The band of the rock of CH3 bonded to two Rh (2 modes per cell) at the reacting site after the step OMe* → O* + CH3* (earlier: OMe is adsorbed alone) on clean (111) surface of rhodium (supercell cross-section 1.0 nm²) was studied in r2SCAN+rVV10 (remark: not checked against measurements; the product may have lower forms), where its infrared intensity per cell for polarization perpendicular to the surface equals 0.0 km/mol.

Within r2SCAN-D4/SMD//B3LYP-D4, In–O bond cleavage in In(OH)<sub>2</sub>(H<sub>2</sub>O)-OIn(OH)<sub>2</sub>(H<sub>2</sub>O) (a cluster model of In<sub>2</sub>O<sub>3</sub>) by HBr in aqueous solution (3 extra explicit H2O, [preassociated etchant] = 1 M, via initial coordination of the entering group to the metal) (remark: this method missed its lab check; includes the metal's uptake of water; the metal may hold too few waters; forms with a further bridge, which can be much lower, were left out) is found to have a ΔG of the reactant complex vs. separated reactants (25 °C) of -105.9 kJ mol⁻¹.

Within DFT-r2SCAN, the recoil ejection of Cu from the surface of initially clean Cu(111) surface with F at a coverage of 6.1 × 10¹⁴ cm⁻² (Cu pushed directly away from the surface along its normal, 9 Cu-Cu and 1 Cu-F bonds holding it, 1.44 Å beneath the uppermost atom, 0.66 nm² cell at 0 K) is found to have a pre-kick average length of its Cu-Cu surface bonds of 2.52 Å, a pre-kick Cu-F surface-attachment bond length of 2.07 Å, an atoms-in-molecules (AIM) charge on the kicked Cu before the impulse of 0.20 e, a mean Bader charge on the bonded Cu neighbors before the kick of 0.14 e and a mean Bader charge on the bonded F neighbors before the kick of -0.69 e.

Within r2SCAN with a full core hole, an O atom (neighbours Ga at 1.88 Å (which has 4 O), Zn at 2.00 Å (4 O), Zn at 2.04 Å (4 O), Zn at 2.10 Å (4 O)) in a-In–Ga–Zn–O with cation ratio In:Ga:Zn = 1:3:6 (quenched structure 7, no defects, broadening of 1 eV, energy axis shifted so the ZnO peak matches experiment) (remark: such values missed their lab check; a learned potential made the glass) is found to have an O K-edge XANES onset energy at σ = 0.25 Mb of 532.53 eV, an O K-edge XAS centroid (528–548 eV) of 538.54 eV, an energy position of peak 1 of 2 in the O K-edge X-ray absorption near-edge structure of 535.3 eV and an absorption peak position E<sub>peak</sub> at the O K edge (peak 2 of 2) of 536.7 eV.

the silylation channel of the gas-phase GaF<sub>3</sub> + SiHCl<sub>3</sub> reaction leading to Ga(SiCl<sub>3</sub>)F<sub>2</sub> + HF was studied in transition-state theory with Eckart tunneling on PW6B95-D3(BJ)//ωB97X-D3(BJ) (remark: not checked against measurements), where its log₁₀[k<sub>∞</sub>(100 °C)/(cm³ molec⁻¹ s⁻¹)] equals -31.5, its log₁₀[k<sub>∞</sub>(200 °C)/(cm³ molec⁻¹ s⁻¹)] equals -27.9, its log₁₀[k<sub>∞</sub>(300 °C)/(cm³ molec⁻¹ s⁻¹)] equals -25.5 and its log₁₀[k<sub>∞</sub>(400 °C)/(cm³ molec⁻¹ s⁻¹)] equals -23.8.

A Hf atom (bonded to 4 Cl, and to O and F of the surface) of intact adsorbed HfCl4 on fluorinated wurtzite ZnO(10-10) with 11.9 F per nm² (surface coverage 0.75 nm⁻²) was studied in HSE06 ΔSCF on r2SCAN+rVV10 geometries (remark: not checked against measurements; the surface is metastable, as it has a lower form; at best metastable, as a reacted form is lower; a bond of the surface opens; less sure for a transition metal in a compound), where its Hf 4f7/2 XPS peak shift in binding energy, referenced to Hf with 4 bonded Cl neighbours in HfCl<sub>4</sub> vapour equals -0.05 eV.

Within harmonic transition-state theory on RPBE//rev-vdW-DF2, the reaction Ru(C6H6)(chd)* → Ru(chd)* + C6H6* on Ru(10-15) precovered with 1.2 chd per nm² (1.69 nm² cell, chd: 1,3-cyclohexadiene) (remark: an adsorbate's ring lies on the surface, and has nearly left its metal; DFT didn't follow the whole path; may be too fast, as any rise to the separated fragments isn't counted) is found to have a log10(k<sub>f</sub>/s⁻¹) at 200 °C of 10.4, a log10(k<sub>f</sub>/s⁻¹) at 300 °C of 10.8 and a log10(k<sub>f</sub>/s⁻¹) at 400 °C of 11.0.

Within HSE06 ΔSCF on r2SCAN geometries, a zinc–sulfur divacancy in sphalerite (zinc sulphide) (charge -2, atom: S with 3 Zn at 2.26 Å, 2.2 Å from the defect) (remark: such values missed their lab check, which had only other elements) is found to have a S 2p core-level binding energy shift from the defect-free crystal of -1.60 eV.

Within rev-vdW-DF2, a vertical heterostructure of one PtSe<sub>2</sub> monolayer on one polar α-In<sub>2</sub>Se<sub>3</sub>-type Al<sub>2</sub>Se<sub>3</sub> monolayer (1×1 on 1×1 supercell, polar layer strained to match, polarization pointing away from PtSe<sub>2</sub>, which sits on the sixfold-coordinated side) (remark: not checked against measurements; sensitive to the choice of valence shells) is found to have an interlayer binding energy of 18.80 meV Å⁻² and a distance from the top atomic plane of the lower layer to the bottom atomic plane of the upper layer of 3.020 Å.

Within DFT-HSE06, lanthanum on the hafnium site next to carbon on the oxygen site in monoclinic hafnia (O site surrounded by 4 Hf atoms averaging 2.20 Å away, m<sub>tot</sub>(q = -1) = 0 μB, m<sub>tot</sub>(q = -2) = 1 μB, q = -1 not in its ground-state configuration) (remark: a lower electronic state was found) is found to have a generalized coordinate change ΔQ, charge states -1/-2 of 2.59 amu^½ Å and a largest atomic displacement between the -1 and -2 charge states of 0.16 Å.

The etch step F(g) → F (on its neighbour Si), with none of the surface's bonds parted (the first reaction of F• near the Si-Si dimer bond of (*Si)2(*SiI)SiI) on Si(100) 2×1 with both atoms of every dimer bearing one I (1.18 nm^2 surface supercell) was studied in HSE06-D3(BJ)//r2SCAN+rVV10 (remark: not checked against measurements; includes the strain of a crowded layer; its electronic state is in doubt), where its energy of reaction, separated reactants to product equals -2.50 eV.

Within harmonic transition-state theory on RPBE//rev-vdW-DF2, *BH<sub>3</sub> + *Cl → *BH<sub>2</sub> + *HCl on W(110) is found to have a log10 of the forward rate constant in s⁻¹ at 200 °C, per site at unit coverages of -6.6, a log10 of the forward rate constant in s⁻¹ at 300 °C, per site at unit coverages of -2.7, a log10 of the forward rate constant in s⁻¹ at 400 °C, per site at unit coverages of 0.0 and a lg(k<sub>rev</sub>/s⁻¹) at 300 °C, site-normalised, unit coverages of 11.4.

Interstitial S in WSi2 (I4/mmm) (most stable site, S next to 6 Si and 2 W, S taken from H2S with release of H2) was studied in RPBE on rescaled r2SCAN geometries (remark: not checked against measurements), where its solution energy without ZPE correction equals 6.94 eV and its solution energy E<sub>sol</sub> with r²SCAN ZPE equals 6.90 eV.

Within r2SCAN+rVV10, the reaction Si-O + H2S → Si-SH + H-O of one molecule with one Si-O bond in porous carbon-doped oxide (SiCOH) with a methyl-to-silicon ratio of 2:3 (Si<sub>27</sub>C<sub>18</sub>O<sub>45</sub>H<sub>54</sub> supercell) (one representative site, d(Si–O) = 1.63 Å, ∠Si–O–Si = 143°, attacked Si bound to 3 O + 1 C, leaving O to 2 Si) (remark: the glass is a bond-switching model; rough, as the saddle's unstable mode wasn't resolved) is found to have a zero-point energy correction to the transition-state energy relative to the free gas and the empty glass of 0.11 eV.

Within rev-vdW-DF2, an ordered monolayer of the amine C12H27N (R-NH2 → RNH2*, R = dodecyl) on bare (110) surface of RuAl (areal density 5.32 nm⁻², 2-molecule supercell) (remark: not checked against measurements; r2SCAN+rVV10's magnetism here may be an artefact) is found to have a monolayer formation energy per molecule from the uncoated substrate and the vapor (negative values favorable) of -1.84 eV, a reaction energy per unit area relative to the uncoated surface and gas-phase molecules (negative = favorable) of -9.8 eV/nm² and a bare-surface work function Φ<sub>0</sub> of 4.94 eV.

Within DFT-r2SCAN, an In atom (bonded to 6 O at 2.11 to 2.23 Å) in a-In–Ga–Zn–O with cation ratio In:Ga:Zn = 2:1:1 (pristine structure from quench run 8) (remark: such values missed their lab check, which had only other elements; a learned potential made the glass; the sign means little, as η is near 1) is found to have a C_Q(¹¹⁵In) of -149 MHz and an electric-field-gradient (EFG) asymmetry η of 0.94.